Calculated properties

When the C-Cl pair (CSi–ClC) in 4H-SiC (in its lowest form at each charge) is calculated with DD-r2SCAN (remark: not checked against measurements), the lowest eigenvalue of the elastic dipole tensor in charge state +3, with the Fermi level at the VBM (positive for lattice expansion) is -10.8 eV, the P_2 (principal elastic dipole components ordered P_1 ≤ P_2 ≤ P_3, positive = expansive), q = +3, E_F = E_VBM is 3.2 eV and the maximum principal elastic dipole, charge +3, E_F − E_VBM = 0 (positive for expansion) is 16.0 eV.

We ran LAK on r2SCAN geometries on heavily doped SiGe (F-43m) with 1.56% substitution of Ge by Se ([Se] = 3.7×10²⁰ cm⁻³) (ordered alloy, periodic array of neutral dopants, at the undoped r2SCAN lattice, no spin-orbit coupling) (remark: not checked against measurements; its carriers are neither clearly free nor bound) and found that its conduction band energy at the L point with respect to the CBM in the pristine host is 0.451 eV.

When the perovskite phase of KNbO3 ((110) film at +2% biaxial strain, space group P1, pseudocubic axes a ≤ b, single domain at 0 K and fixed strain) is calculated with GGA-PBEsol (remark: the same calculation in r2SCAN+rVV10 missed its lab check; functionals disagree over twofold along one direction; functionals give different space groups; the cell is polar, so this may be a frozen ferroelectric's response; one mode may be slightly unstable), the average static dielectric constant is 35.3, the out-of-plane static dielectric constant is 45.4, the static ε_r (E ∥ a) is 46.6, the static permittivity ε_b is 37.4 and the ε_c(0) is 21.9.

When a Cl atom (bonded to Ta; one of 5 alike) of intact adsorbed TaCl5 on dimerized Si(100) (2×1) fully covered by NH2/H pairs, one per dimer, with the NH2 groups in line along one side of the row (coverage 0.85 per nm²) is calculated with r2SCAN ΔSCF on r2SCAN+rVV10 geometries (remark: not checked against measurements), the Cl 2p3/2 initial-state CLS relative to the Cl bonded to Ta in the free TaCl5 molecule, mean of 5 such atoms is -1.24 eV.

When 3C-SiC (F-43m) with Mg on 6.25% of the C sites (3.0×10²¹ cm⁻³) (periodic array of neutral dopants, at the undoped r2SCAN lattice, site symmetry 3m, no spin-orbit coupling) is calculated with TASK on r2SCAN geometries (remark: not checked against measurements; another form is close in energy, and other methods may prefer it; one dopant per cell can't show mixed charge states), the number of free carriers per dopant atom in the host bands is 0.00.

When gaseous YCl2(NHMe) (name: dichloro(methylamido)yttrium) is calculated with G0W0@ωB97X-D3(BJ)//ωB97X-D3(BJ) (remark: not checked against measurements), the binding energy of occupied level 7 counted down from the HOMO, degenerate levels counted once is 12.4 eV, the binding energy of occupied level 8 counted down from the HOMO, degenerate levels counted once is 14.3 eV, the binding energy of occupied level 9 counted down from the HOMO, degenerate levels counted once is 15.1 eV, the binding energy of occupied level 10 counted down from the HOMO, degenerate levels counted once is 16.1 eV, the binding energy of occupied level 11 counted down from the HOMO, degenerate levels counted once is 21.6 eV and the binding energy of occupied level 12 counted down from the HOMO, degenerate levels counted once is 23.6 eV.

We ran ωB97M(2) with measured sublimation enthalpies and rev-vdW-DF2's formation energy of the solid on the reaction Ti(N(CH3)2)3Cp(g) + 11 AlH(CH3)2(g) → TiAl(s) + 10 Al(CH3)3(g) + 3 HCN(g) + 7/2 H2(g) (remark: the same calculation in ωB97M-V missed its lab check) and found that its ΔH_rxn(298 K) is -1.57 eV.

When the etch step (*O)3Si(NH2) + HF(g) + H2O(g) → (*O)3SiF + H2O(g) + NH3(g) (HF replacing NH2, with H2O as the proton's relay) on α-cristobalite SiO2(101) slab terminated by 4.9 single Si–OH groups per nm² of surface (1.63 nm² cell) is calculated with transition-state theory on HSE06-D3(BJ)//r2SCAN+rVV10 (remark: r2SCAN+rVV10 missed its lab check on barriers; a higher saddle may lie on the way; a proton is already shared or passed in the adsorbed state; other bonds change too; the products lie above the transition state), the log10 of the rate constant in s⁻¹ for reaction from the adsorbed state at 25 °C is -2.9, the log10 of the rate constant in s⁻¹ for reaction from the adsorbed state at 250 °C is 3.6 and the log10 of the rate constant in s⁻¹ for reaction from the adsorbed state at 600 °C is 7.0.

We ran r²SCAN on the Ta-vacancy pair (TaZr–VZr) in monoclinic ZrO2 [P21/c, monoclinic] (charge -3, atom: O with 2 Zr at 1.93 to 2.01 Å, 2.1 Å from the defect) and found that its net Bader charge on O in the ground state is -1.19 e and its defect-induced change in the Bader charge on oxygen is 0.11 e.

We ran PBEsol on r2SCAN geometries on Mg on Si's site in RhSi [Pnma] (rich limits set by the pure elements or spontaneous vacancies, ignoring other compounds) (remark: not checked against measurements) and found that its defect formation energy of dissolved Mg, Rh-rich chemical potentials, bulk Mg reference is -0.16 eV and its defect formation energy of dissolved Mg, Si-rich chemical potentials, bulk Mg reference is 1.61 eV.

We ran r2SCAN+rVV10 on HfO2 in the polar orthorhombic Pca2_1 structure with Se substituted on 1.56% of the anion sites (stress-free, Hf32O63Se cell, uniform polarization reversal through the tetragonal structure) (remark: not checked against measurements; the tetragonal structure is no minimum here, so the path may pass by others) and found that its ferroelectric switching energy barrier is 104.4 meV per formula unit, its energy of the switched state referenced to the as-built state, dopants staying on the same sites is 0.0 meV per formula unit and its switched charge density along c divided by two (P_s) is 56.0 μC/cm2.

When interstitial H at the interfaces of Si3N4 on both polar surfaces of Al0.25Ga0.75N (2.0 Å into the Al0.25Ga0.75N from interface 2, the N face, (000-1), of Al0.25Ga0.75N against Si3N4, bonded to 1 N at charge +1, bonded to 3 Al at charge -1) is calculated with HISS (remark: one site in one model; a metastable level in HSE06; the same calculation in HSE06 missed its lab check), the thermodynamic charge transition level ε(0/-1) referenced to the Al0.25Ga0.75N valence band maximum is 2.14 eV.

When the Hf-N pair (HfAl–NO) in corundum (Al2O3) (charge 0, atom: Al with 1 N at 1.84 Å and 5 O at 1.87 to 2.01 Å, 1.8 Å from the defect) is calculated with r²SCAN, the net Bader charge on Al in the ground state is 2.49 e and the defect-induced change in the Bader charge on aluminum is -0.02 e.

We ran TASK on r2SCAN geometries on silicon-doped TiO2 in the anatase (I41/amd) structure (Si on 3.12% of Ti sites, 9.1×10²⁰ Si atoms per cm³) (periodic array of neutral dopants, at the undoped r2SCAN lattice, no spin-orbit coupling) (remark: not checked against measurements) and found that its CB velocity ratio (doped/undoped, corrected for zone folding, at the E_F expected for 1 e⁻ per dopant) is 0.97, its Bloch character of the unfolded conduction band at the filling level for one electron per dopant atom is 91 %, its Si character of the conduction band at the Fermi level corresponding to one electron per dopant is 0.0 % and its site-projected conduction-band weight (replaced atom, before doping, at the level reached with one electron per dopant) is 3.0 %.

When N2O adsorbed on Ir(111) precovered with 2.5 Me-amd per nm² (1.61 nm² cell, Me-amd: N,N'-dimethylacetamidinate) is calculated with RPBE//rev-vdW-DF2 (remark: the same calculation in rev-vdW-DF2 missed its lab check on clean surfaces), the chemisorption or physisorption energy (negative if bound) is -0.05 eV.

When the reaction H2* → 2 H* on Ru(10-15) precovered with 2.4 acac per nm² (1.69 nm² cell, acac: acetylacetonate) is calculated with harmonic transition-state theory on rev-vdW-DF2 (remark: this method missed its lab check on clean surfaces' barriers; it may split as it lands), the log10 of the forward rate coefficient in s⁻¹ at 200 °C is 12.8, the log10 of the forward rate coefficient in s⁻¹ at 300 °C is 12.9 and the log10 of the forward rate coefficient in s⁻¹ at 400 °C is 12.9.

We ran B2GP-PLYP-D3(BJ)//ωB97X-D3(BJ) on the gas-phase dissociative ionization e⁻ + AsH(OiPr)2 → AsH(OiPr) + OiPr⁺ (rearranged) + 2 e⁻ (remark: not checked against measurements) and found that its 0 K thermochemical threshold energy is 8.79 eV.

We ran r2SCAN on r2SCAN+rVV10 geometries on a surface N atom (bonded to 5 Ti, and to W of the adsorbate; 0.1 Å below the adsorbate-free surface's top heavy atom) beside the adsorbed product of the step WF5* → WF4* + F* (earlier: WF6 dissociates at its bond to F) on clean (100)-oriented TiN surface (coverage 0.86 per nm²) (remark: the product may have lower forms) and found that its N Bader charge (ground state) is -1.64 e and its N Bader charge (core-hole state, incl. hole charge) is -1.41 e.

We ran transition-state theory on r2SCAN+rVV10 with PBEsol's prefactor on a single Fe adatom at a triangular-microfacet step edge (B step) on the (111) face of Pd (remark: this method missed its lab check on barriers; the adatom is metastable, as it's lower once it enters or rearranges the surface; the slab's magnetism may be an artefact) and found that its Γ_edge per path for hops along the step foot at 25 °C is 150000 s⁻¹, its Γ_edge per path for hops along the step foot at 100 °C is 4.1e+06 s⁻¹, its Γ_edge per path for hops along the step foot at 250 °C is 1.9e+08 s⁻¹ and its Γ_edge per path for hops along the step foot at 400 °C is 1.5e+09 s⁻¹.

We ran GGA-PBEsol on a single Zr adatom at a square-microfacet (A-type) step on the Cu(111) surface (remark: the same calculation in r2SCAN+rVV10 missed its lab check on metal adatoms; the adatom is metastable, as it's lower once it enters or rearranges the surface) and found that its energy change on adsorbing a free atom at the step's foot (negative if bound) is -6.076 eV.

When P bound to a monovacancy in cubic Co [Fm-3m, cubic] (ferromagnetic, P next to 12 Co, including the vacancy's formation, P taken from PH3 with release of H2) is calculated with r2SCAN on rescaled RPBE geometries (remark: not checked against measurements; this functional tends to overestimate metals' moments), the dissolution energy neglecting zero-point vibrations is -0.10 eV and the dissolution energy with RPBE zero-point correction is -0.31 eV.

We ran PBEsol ΔSCF on r2SCAN+rVV10 geometries on a Cl atom (bonded to Nb; Cl-Nb 2.31 Å) of intact adsorbed NbCl5 on non-crystalline HfO2 carrying 6.7 OH per nm² of surface (coverage 0.84 per nm²) (remark: not checked against measurements; one small patch, and a learned potential made the glass; a bond of the surface opens) and found that its Cl 2p3/2 core-level shift vs. the mean of the 5 Cl atoms bonded to Nb in gas-phase NbCl5 is -2.27 eV.

When solid CdBr2 (layered structure, space group P63mc, 2 formula units per primitive cell) is calculated with rev-vdW-DF2, the density is 5.143 g cm⁻³, the lattice constant a is 4.021 Å, the lattice constant c is 12.555 Å and the lowest Γ-point optical phonon wavenumber is 20 cm⁻¹.

When Mn on Ga's site next to Si on Ga's site in wurtzite GaN [P63mc] (charge +1, Cs symmetry, local vibrational mode: the 8th highest of 8, in a phonon gap) is calculated with r²SCAN, the angle of the mode eigenvector to the crystallographic c axis at the defect's silicon atom is 57 degrees.